{"compound": "Pb3ZrTi2O9", "space_group": "Cmmm", "method": "DFT-PBE", "calculated smallest direct gap [eV]": 2.112}